DFT results

Na3PdH7 (R-3m) by r2SCAN → computed energy band gap 2.68 eV
CsTiF5 (No. 42) by PBE → computed energy band gap 5.19 eV
LaPt4Si2 (No. 136) by r2SCAN → computed energy band gap 0.00 eV
Na3BO3 (No. 176) by HSE06 → computed energy band gap 4.48 eV
Sc3InN4 (No. 221) by HSE06 → computed energy band gap 1.43 eV
Na3LaI6 (No. 5) by DD-r²SCANH with spin-orbit coupling → computed energy band gap 5.12 eV
Ti2Ni9Ge (No. 166) by r2SCAN → computed energy band gap 0.00 eV
Li2Zn(CO3)2 (No. 2) by HSE06 → computed energy band gap 6.23 eV
Li5NbO5 (No. 82) by r²SCANh → computed energy band gap 4.73 eV
NaCdMoF6 (No. 150) by r²SCAN+U → computed energy band gap 3.14 eV
AcBC2N2 (P-1) by r2SCAN → computed energy band gap 2.32 eV
La2LuTiO6 (No. 14) by r2SCAN → computed energy band gap 0.60 eV